When IrAgCu2Al4 (space group P3m1) is calculated with r²SCAN, the volume is 15.0 Å³/atom. We ran r²SCAN on NiAs-type MgSe and found that its lowest optical phonon at the zone centre (negative if imaginary) is 126.1 cm⁻¹, its mean lattice thermal conductivity at 300 K is 4.965 W/(m K), its lattice thermal conductivity across the c axis at 300 K is 4.363 W/(m K), its lattice thermal conductivity along the c axis at 300 K is 6.168 W/(m K) and its mean lattice thermal conductivity at 300 K with a single isotope of each element is 5.134 W/(m K). We ran rSCAN on monoclinic MgZnHfTiN4 (space group P2/m) (remark: doubtful) and found that its electron effective mass is 0.54 m_e. We ran HSE12 on B2 NiMn (space group Pm-3m) and found that its magnetic moment is 2.50 μB/atom. When monoclinic Y2LuF3Br6 (space group C2/m) is calculated with vdW-DF, the formation energy is -2.98 eV/atom. When orthorhombic Sc3SiTe2 (space group Immm) is calculated with r²SCAN, the lowest optical phonon at the zone centre (negative if imaginary) is 78.66 cm⁻¹. We ran LDA on tetragonal HfZrIn (space group P4/nmm) (-2.4% biaxial strain in the (110) plane) and found that its density of states within about 0.2 eV of the Fermi level is 0.895 states/eV per atom. When trigonal TlMgGaCl6 (space group P312) is calculated with HSE, the elastic Debye temperature is 176.7 K. When rhombohedral K5H4F (space group R-3m) (+2.4% shear strain between [0001] and [11-20]) is calculated with AM05, the energy relative to the unstrained cell is 0.490 meV/atom and the shear stress is 0.297 GPa. We ran GGA-PBEsol on tetragonal AgCuIn2S4 (space group I-42m) and found that its formation energy is -0.48 eV/atom. We ran GGA-PBEsol on tetragonal Mo4Ru (space group I4/m) and found that its density of states within about 0.2 eV of the Fermi level is 0.956 states/eV per atom, its Drude plasma energy (mean over directions) is 6.205 eV, its Drude plasma energy (in the basal plane) is 5.888 eV, its Drude plasma energy (along c) is 6.795 eV, its resistivity times mean free path, ρλ (mean over directions) is 6.665 10⁻¹⁶ Ω m² and its resistivity times mean free path, ρλ (in the basal plane) is 7.392 10⁻¹⁶ Ω m². We ran LDA on NOCl (space group P21/c) (at 6 GPa) and found that its volume is 13.3 Å³/atom. We ran r²SCAN on hexagonal MoAu3 (space group P6_3/mmc) (on the lattice of MoIr3) and found that its resistivity at 300 K is 37.6 μΩ cm. We ran optB88-vdW on hexagonal LaNiSb (space group P6_3/mmc) and found that its density of states within about 0.2 eV of the Fermi level is 0.471 states/eV per atom. When tetragonal TaNi (space group P4/nmm) is calculated with r²SCAN, the density of states within about 0.2 eV of the Fermi level is 0.503 states/eV per atom and the mean Fermi velocity is 4.559 10⁵ m/s. When cubic Nb2VW (space group Fm-3m) is calculated with PET-OMat-S (machine-learned potential), the longitudinal speed of sound in a polycrystal is 4.604 km/s, the transverse speed of sound in a polycrystal is 1.496 km/s and the elastic Debye temperature is 198.7 K.